Relaxed structures from a DFT study of C on O's site next to Zn on Al's site in Al2O3 (R-3c)

They can include metastable forms, forms that only their symmetry keeps from distorting, and reference structures, such as a clean host or a free molecule. Many lattices were held, and may come from another functional. Learned potentials proposed many of the starting structures, and made any amorphous part.

A supercell with the defect (75 Al, 1 C, 113 O and 1 Zn atoms, charge -1, net moment 2 μB), relaxed in HSE06:
190
Lattice="4.7596 10.9917 -4.3321 7.1393 -9.6178 -4.3321 -11.8989 -1.374 -4.3321" pbc="T T T"
Al -0.014 -0.015 -11.074
Al -0.001 -2.751 -10.592
Al 2.376 1.349 -10.604
Al -2.408 1.389 -10.542
O -3.096 -5.376 -9.757
O -3.107 -2.854 -9.751
O 4.024 1.253 -9.751
O 1.645 2.858 -9.76
O -0.92 -4.119 -9.746
O 1.652 -2.865 -9.748
O -0.728 -1.269 -9.74
O 4.033 -1.273 -9.745
O -3.322 0.003 -9.725
O 1.46 -0.018 -9.727
O 6.208 -0.007 -9.747
O -0.73 1.261 -9.74
O -3.146 2.865 -9.682
O -0.931 4.129 -9.739
O -3.122 5.388 -9.74
Al -4.752 -5.531 -8.913
Al 0 -5.494 -8.902
Al -2.381 -1.374 -8.902
Al 2.381 -1.382 -8.905
Al 7.14 -1.376 -8.902
Al -4.783 2.748 -8.882
Al 4.742 2.74 -8.909
Al -0.003 2.752 -8.914
Al -2.374 6.867 -8.903
Al -2.389 -4.121 -8.423
Al 2.382 -4.129 -8.422
Al -4.761 0.003 -8.415
Al 0.006 -0.003 -8.429
Al 4.756 -0.01 -8.429
Al 9.513 0.012 -8.419
Al -2.391 4.115 -8.409
Al 2.374 4.13 -8.431
Al -4.753 8.25 -8.426
Zn -4.829 -8.25 -8.259
O -3.762 -9.735 -7.556
O -1.653 -8.354 -7.588
O 0.725 -6.758 -7.581
O -6.225 -5.501 -7.579
O -1.448 -5.486 -7.58
O 3.3 -5.501 -7.581
O -4.034 -4.194 -7.586
O 0.731 -4.231 -7.582
O 5.479 -4.227 -7.611
O -6.408 -2.638 -7.584
O -1.653 -2.634 -7.582
O 3.108 -2.642 -7.583
O 7.867 -2.64 -7.583
O -3.836 -1.367 -7.576
O 0.923 -1.382 -7.583
O 5.679 -1.381 -7.582
O 10.439 -1.373 -7.583
O -6.405 -0.116 -7.578
O -1.65 -0.111 -7.582
O 3.112 -0.121 -7.588
O 7.856 -0.122 -7.572
O -4.04 1.484 -7.563
O 0.729 1.487 -7.589
O 5.469 1.479 -7.58
O -1.458 2.748 -7.577
O 3.295 2.747 -7.592
O 7.975 2.733 -7.566
O -6.218 2.752 -7.576
O -4.039 4.016 -7.56
O 0.727 4.012 -7.587
O 5.464 4.013 -7.578
O -6.412 5.605 -7.579
O -1.654 5.606 -7.58
O 3.106 5.613 -7.579
O -3.835 6.869 -7.582
O 0.922 6.876 -7.579
O -6.413 8.117 -7.583
O -1.643 8.125 -7.581
O -3.993 9.708 -7.59
O -6.606 -8.357 -7.471
O -3.985 -6.64 -7.549
O 10.205 1.465 -7.522
Al 2.379 1.367 -6.756
Al -2.376 -6.867 -6.743
Al 2.371 -6.868 -6.73
Al -7.176 -6.846 -6.71
Al 4.763 -2.762 -6.741
Al -4.759 -2.742 -6.739
Al 0 -2.748 -6.743
Al 9.519 -2.746 -6.738
Al -7.136 1.37 -6.739
Al -2.38 1.375 -6.733
Al 7.112 1.358 -6.729
Al -4.762 5.5 -6.734
Al 0.002 5.498 -6.742
Al 4.748 5.502 -6.735
Al -2.375 9.61 -6.743
Al 2.37 -9.619 -6.252
Al -4.748 -5.488 -6.263
Al -0.01 -5.491 -6.259
Al 4.767 -5.518 -6.258
Al -7.134 -1.372 -6.255
Al -2.379 -1.371 -6.257
Al 2.387 -1.384 -6.266
Al 7.138 -1.384 -6.256
Al 0.005 2.75 -6.267
Al -9.495 2.755 -6.274
Al 4.752 2.75 -6.26
Al -2.379 6.865 -6.257
Al 2.378 6.878 -6.257
Al 7.122 6.871 -6.256
Al -4.758 2.751 -6.244
O 6.412 -5.556 -5.504
O -10.355 1.359 -5.519
O 3.987 -9.752 -5.39
C 6.302 -8.193 -5.432
O 1.624 -8.132 -5.419
O -0.93 -6.869 -5.418
O 3.769 -6.84 -5.397
O -3.102 -5.594 -5.392
O 1.621 -5.595 -5.408
O -5.484 -4.008 -5.413
O -0.733 -4.003 -5.416
O 4.027 -4.015 -5.421
O -8.044 -2.761 -5.425
O 1.458 -2.752 -5.419
O 6.219 -2.753 -5.416
O -3.3 -2.74 -5.409
O -10.207 -1.51 -5.441
O -5.484 -1.484 -5.413
O -0.721 -1.486 -5.427
O 4.035 -1.493 -5.42
O -7.858 0.111 -5.418
O -3.107 0.114 -5.415
O 1.665 0.103 -5.448
O 6.407 0.105 -5.413
O -5.677 1.374 -5.409
O -0.921 1.376 -5.433
O 3.843 1.365 -5.427
O -7.852 2.642 -5.422
O -3.106 2.636 -5.411
O 1.664 2.638 -5.444
O 6.39 2.632 -5.4
O -5.489 4.234 -5.407
O -0.725 4.234 -5.425
O 4.028 4.24 -5.424
O -3.304 5.493 -5.416
O 1.46 5.5 -5.426
O 6.204 5.498 -5.407
O -0.726 6.758 -5.42
O 4.028 6.761 -5.413
O 1.649 8.352 -5.411
O 6.412 8.352 -5.416
O 3.84 9.609 -5.43
Al -2.38 -4.114 -4.566
Al 2.379 -4.12 -4.573
Al -9.549 0.016 -4.592
Al -4.754 0.003 -4.566
Al 0.016 0.011 -4.611
Al 4.762 -0.011 -4.573
Al -2.373 4.12 -4.57
Al 2.381 4.121 -4.586
Al 4.757 8.25 -4.574
Al 4.647 -8.216 -4.484
Al 2.339 -6.853 -4.083
Al 4.771 -2.759 -4.098
Al -4.756 -2.745 -4.092
Al -0.003 -2.748 -4.099
Al -7.145 1.369 -4.094
Al -2.368 1.373 -4.079
Al 2.407 1.377 -4.117
Al 0 5.492 -4.096
Al 4.757 5.5 -4.091
O 3.114 -2.863 -3.255
O 0.756 -1.275 -3.271
O -1.45 -0.027 -3.291
O 3.317 -0.003 -3.263
O 0.768 1.25 -3.335
O -1.639 2.856 -3.26
O 3.145 2.868 -3.292
O 0.947 4.128 -3.285
O 3.116 5.392 -3.253
O 3.069 -5.369 -3.232
O 0.908 -4.113 -3.244
O -1.653 -2.855 -3.25
O -4.031 -1.261 -3.247
O -6.213 -0.001 -3.248
O -4.027 1.262 -3.24
Al -2.377 -1.36 -2.396
Al 2.41 -1.383 -2.412
Al 0.075 2.746 -2.402
Al 0.069 -0.038 -2.005
